BaSrZrSnO6 (No. 216), +1.2% (001) biaxial strain; SevenNet-l3i5+D3(BJ) (machine-learned potential); energy difference ΔE with respect to the unstrained lattice 4.129 meV atom⁻¹; ⟨σ∥⟩ (tension positive) 3.734 GPa